Calculated properties

1. Cd3STe2 (space group #44): TASK theoretical electronic band gap 1.81 eV